Relaxed structures from a DFT study of these cases:
- interstitial Cl in Rh2Si (Pnma)
- Cl on Si's site in Rh2Si (Pnma)
- Cl on Rh's site in Rh2Si (Pnma)

They can include metastable forms and reference structures, such as a clean host or a free molecule. Learned potentials proposed many of the starting structures, and made any amorphous part.

A periodic cell (ClRh128Si64), relaxed in r2SCAN:
193
Lattice="0 0 -14.7212 -10.9203 -7.8517 -7.3606 -10.9203 7.8517 7.3606" pbc="T T T"
Rh -11.037 -6.885 -20.702
Si -6.996 -4.909 -19.165
Si -13.144 -5.34 -18.933
Rh -9.941 -4.942 -18.886
Rh -11.761 -6.881 -17.907
Rh -8.048 -4.909 -16.936
Rh -13.496 -4.855 -16.79
Rh -10.773 -4.926 -16.14
Si -12.12 -6.882 -15.501
Si -6.698 -2.956 -15.5
Si -17.601 -2.943 -15.492
Si -12.117 -2.937 -15.392
Rh -14.508 -2.917 -15.177
Rh -9.074 -2.94 -15.247
Rh -1.865 -1.012 -14.268
Rh -7.343 -4.918 -14.212
Rh -18.229 -0.991 -14.193
Rh -12.772 -0.957 -14.175
Rh -7.338 -0.984 -14.226
Rh -12.757 -4.917 -14.142
Si -4.292 -1.032 -13.987
Si -9.711 -4.917 -13.939
Si -15.146 -0.967 -13.906
Si -9.705 -0.963 -13.949
Rh -11.056 -6.896 -13.274
Rh -5.626 -2.968 -13.285
Rh -16.514 -2.935 -13.253
Rh -11.04 -2.932 -13.256
Rh -16.498 0.956 -13.255
Rh -11.06 1.005 -13.277
Rh -5.64 0.964 -13.29
Rh -2.971 0.721 -12.565
Rh -8.333 -2.952 -12.521
Rh -13.778 -2.931 -12.453
Rh -19.228 0.968 -12.504
Rh -13.78 0.99 -12.453
Rh -8.344 0.993 -12.506
Si -1.452 -1.027 -11.863
Si -12.424 -4.912 -11.779
Si -6.984 -4.923 -11.825
Si -17.876 -0.99 -11.815
Si -12.415 -0.975 -11.801
Si -7.03 -0.973 -11.832
Si -12.417 2.938 -11.823
Si -7.008 2.958 -11.838
Rh -10.041 -4.918 -11.561
Rh -10.03 -0.975 -11.563
Rh -4.689 -1.037 -11.57
Rh -10.051 2.949 -11.556
Rh -15.504 -0.976 -11.524
Rh -15.525 2.937 -11.548
Rh -4.554 2.924 -11.521
Rh -11.734 -2.946 -10.554
Rh -11.769 -6.866 -10.501
Rh -6.408 -2.951 -10.501
Rh -17.247 -2.944 -10.513
Rh -17.261 0.981 -10.524
Rh -11.768 0.968 -10.505
Rh -6.337 1.026 -10.547
Si -9.36 -2.947 -10.326
Si -20.301 0.966 -10.25
Si -9.409 1.005 -10.264
Si -14.879 -2.943 -10.248
Si -4 0.924 -10.224
Si -14.886 0.984 -10.243
Rh -8.036 -4.998 -9.622
Rh -13.504 -4.893 -9.589
Rh -18.966 -0.988 -9.594
Rh -13.488 -1.005 -9.582
Rh -2.591 -0.991 -9.642
Rh -8.026 -0.876 -9.624
Rh -13.504 2.933 -9.61
Rh -8.044 2.974 -9.601
Rh -16.251 -0.961 -8.795
Rh -10.73 -0.985 -8.757
Rh -5.292 -0.934 -8.846
Rh -16.242 2.936 -8.803
Rh -10.774 2.943 -8.796
Rh -5.306 2.963 -8.78
Rh -10.73 -4.862 -8.732
Si -12.331 -2.946 -8.31
Si -12.165 -6.864 -8.156
Si -12.143 4.888 -8.16
Si -17.589 -2.942 -8.133
Rh -8.691 -2.944 -8.097
Si -6.363 -2.941 -8.081
Si -17.608 0.978 -8.138
Si -12.146 0.972 -8.14
Si -6.645 1.02 -8.149
Rh -14.621 -2.95 -7.858
Rh -19.977 0.963 -7.871
Rh -14.52 0.979 -7.879
Rh -9.011 1.035 -7.885
Rh -3.576 0.981 -7.862
Rh -14.53 4.891 -7.894
Rh -9.055 4.907 -7.868
Rh -12.898 -4.978 -6.874
Rh -7.208 -4.919 -6.853
Rh -7.212 -0.958 -6.864
Rh -12.798 2.95 -6.858
Rh -18.249 -0.989 -6.841
Rh -12.798 -0.99 -6.823
Rh -1.873 -0.994 -6.85
Rh -7.306 2.964 -6.825
Si -9.524 -4.952 -6.611
Rh -10.725 -2.801 -6.594
Si -15.175 -0.978 -6.556
Si -4.24 -0.965 -6.576
Si -9.525 -0.84 -6.58
Si -15.171 2.941 -6.588
Si -9.685 2.959 -6.569
Si -4.215 2.954 -6.566
Si -9.691 6.861 -6.582
Rh -16.553 -2.947 -5.884
Rh -5.55 -2.94 -5.855
Rh -16.534 0.985 -5.926
Rh -11.064 1.008 -5.944
Rh -5.575 1.015 -5.907
Rh -11.066 4.906 -5.926
Rh -8.287 -2.937 -5.161
Rh -19.252 0.974 -5.125
Rh -13.815 1.021 -5.131
Rh -8.333 0.955 -5.125
Rh -2.854 0.975 -5.101
Rh -13.806 4.909 -5.129
Rh -8.328 4.907 -5.116
Cl -11.854 -3.857 -5.023
Rh -13.93 -2.799 -5.046
Si -17.919 -0.991 -4.456
Si -6.957 -0.988 -4.465
Si -1.495 -0.977 -4.468
Si -12.419 2.961 -4.482
Si -6.959 2.952 -4.453
Si -12.49 -0.869 -4.432
Rh -10.127 -1.006 -4.254
Rh -4.589 -0.981 -4.194
Rh -15.563 -0.93 -4.174
Rh -10.041 2.938 -4.199
Rh -4.581 2.949 -4.19
Rh -15.54 2.955 -4.202
Rh -10.029 6.875 -4.201
Rh -17.243 -2.957 -3.165
Rh -6.333 -2.954 -3.159
Rh -17.251 0.959 -3.162
Rh -11.793 1.018 -3.163
Rh -6.331 0.982 -3.179
Rh -11.771 4.904 -3.175
Rh -11.778 -2.841 -2.982
Si -9.359 -2.926 -2.922
Si -9.431 0.949 -2.921
Si -20.332 0.959 -2.899
Si -14.873 1.004 -2.895
Si -3.96 0.977 -2.913
Si -14.907 4.907 -2.91
Si -9.405 4.904 -2.901
Si -14.907 -2.906 -2.82
Rh -8.072 -0.98 -2.273
Rh -2.589 -0.987 -2.256
Rh -13.51 2.969 -2.251
Rh -18.961 -1.01 -2.238
Rh -13.529 -0.927 -2.208
Rh -8.057 2.937 -2.249
Rh -5.344 -1.002 -1.466
Rh -16.21 2.909 -1.484
Rh -5.339 2.927 -1.474
Rh -16.235 -0.993 -1.424
Rh -10.784 -0.933 -1.419
Rh -10.78 2.96 -1.437
Rh -10.783 6.855 -1.439
Si -17.556 0.959 -0.772
Si -12.144 1.006 -0.774
Si -6.69 0.974 -0.798
Si -12.16 4.907 -0.796
Rh -3.645 0.951 -0.55
Rh -19.925 0.953 -0.529
Rh -14.518 0.984 -0.5
Rh -9.054 1.001 -0.53
Rh -14.557 4.913 -0.518
Rh -9.045 4.904 -0.521
Rh -7.315 2.948 0.502
Rh -12.797 2.96 0.515
Si -15.16 2.937 0.789
Si -4.357 2.922 0.757
Si -9.695 2.95 0.778
Si -9.706 6.857 0.777
Rh -11.064 4.905 1.434
Rh -8.347 4.907 2.231
Rh -13.781 4.904 2.253
Rh -10.048 6.866 3.165
Rh -11.783 4.904 4.195
Si -14.874 4.898 4.455
Si -9.419 4.909 4.471
Rh -10.766 6.868 5.921
